Computed values

| compound | system | theory | remark | result |
|---|---|---|---|---|
| GaN (P63mc) with Hf on 6.25% of the Ga sites (2.7×10²¹ cm⁻³) | periodic array of neutral dopants, at the undoped r2SCAN lattice, no spin-orbit coupling | HSE06 on r2SCAN geometries | not checked against measurements | host-core-aligned shift of the valence band maximum (VBM) with doping -0.133 eV; valence-band-edge spectral weight after doping 83 %; hafnium character of the valence band edge 0.5 %; conduction-band shift ΔEc relative to the undoped crystal, aligned at the host cores -0.287 eV; conduction-band-edge spectral weight after doping 97 %; projection of the CBM state onto Hf 1.3 % |
| InSb (F-43m) with Mg on 1.56% of the In sites (2.3×10²⁰ cm⁻³) | periodic array of neutral dopants, at the undoped r2SCAN+rVV10 lattice, no spin-orbit coupling | LAK on r2SCAN geometries | not checked against measurements | host-core-aligned shift of the valence band maximum (VBM) with doping 0.019 eV; valence-band-edge spectral weight after doping 99 %; magnesium character of the valence band edge 0.1 %; conduction-band shift ΔEc relative to the undoped crystal, aligned at the host cores 0.042 eV; conduction-band-edge spectral weight after doping 98 %; projection of the CBM state onto Mg 0.1 % |
| P63mc 4H-SiC with 1.56% substitution of Si by Ti (7.6×10²⁰ cm⁻³) | periodic array of neutral dopants, site beside 4 C (quasi-cubic), at the undoped r2SCAN lattice, site symmetry 3m, no spin-orbit coupling | HSE06 on r2SCAN geometries | not checked against measurements; another form is close in energy, and other methods may prefer it | host-core-aligned shift of the valence band maximum (VBM) with doping -0.047 eV; valence-band-edge spectral weight after doping 97 %; titanium character of the valence band edge 0.8 %; conduction-band shift ΔEc relative to the undoped crystal, aligned at the host cores -0.049 eV; conduction-band-edge spectral weight after doping 78 %; projection of the CBM state onto Ti 11 % |